Crystal; System; Method; Remark; Result
a-In–Ga–Zn–O with cation ratio In:Ga:Zn = 4:1:1; "O vacancy with one H 3.5 Å away (charge 0; as H on metal; the missing O was bonded to 2 In, 1 Ga and 1 Zn; the metals nearest to the vacant site are Zn at 1.9 Å, In at 1.9 Å, Zn at 2.7 Å, In at 2.7 Å and In at 3.5 Å)"; HSE06 on r2SCAN geometries; "not checked against measurements; a learned potential made the glass; it may ionize in a larger cell; this form is never the stable one in HSE06"; "standard deviation of the whole ESR pattern from In, Ga and H hyperfine splittings 177.9 mT; standard deviation of the whole ESR pattern from In, Ga and H hyperfine splittings (without the nucleus that adds most) 11.5 mT; participation ratio of the spin (as a share of a cell of about 170 atoms) 0.049"
amorphous In-Zn-O with In:Zn = 1:5; "O vacancy with one H 2.1 Å away (charge 0; as H on metal; the missing O was bonded to 4 Zn; the metals nearest to the vacant site are Zn at 1.9 Å, Zn at 2.0 Å, Zn at 2.1 Å, Zn at 2.4 Å and Zn at 2.7 Å)"; HSE06 on r2SCAN geometries; "not checked against measurements; a learned potential made the glass; it may ionize in a larger cell; this form is never the stable one in HSE06"; "standard deviation of the whole ESR pattern from In, Ga and H hyperfine splittings 14.9 mT; standard deviation of the whole ESR pattern from In, Ga and H hyperfine splittings (without the nucleus that adds most) 5.9 mT; participation ratio of the spin (as a share of a cell of about 150 atoms) 0.073"
a-In–Ga–Zn–O with cation ratio In:Ga:Zn = 2:1:1; "O vacancy holding one H (charge 0; with one electron trapped on metals)"; r²SCAN; "not checked against measurements; a learned potential made the glass; such forms are almost never the stable ones; some sites may ionize in a larger cell; some sites ionize in HSE06; some sites have a separate and much higher structure than the next lower charge's"; "standard deviation of the whole ESR pattern from In, Ga and H hyperfine splittings (mean over 12 sites) 265.5 mT; standard deviation of the whole ESR pattern from In, Ga and H hyperfine splittings (lowest of 12 sites) 42.9 mT; standard deviation of the whole ESR pattern from In, Ga and H hyperfine splittings (highest of 12 sites) 741.8 mT; scatter (1σ) of the standard deviation of the whole ESR pattern from In, Ga and H hyperfine splittings (over 12 sites) 209.2 mT"
amorphous InGaZnO4 (cooled at 3 K/ps); "O vacancy holding one H (charge 0; as H on metal; the missing O was bonded to 3 Ga; nearest metals Ga at 1.7 Å, Ga at 1.9 Å, Ga at 2.2 Å, Ga at 3.0 Å and Zn at 3.4 Å)"; LAK on r2SCAN geometries; "not checked against measurements; a learned potential made the glass; this form is never the stable one in HSE06"; "standard deviation of the whole ESR pattern from In, Ga and H hyperfine splittings 64.5 mT; standard deviation of the whole ESR pattern from In, Ga and H hyperfine splittings (without the nucleus that adds most) 29.2 mT; participation ratio of the spin (as a share of a cell of about 170 atoms) 0.058"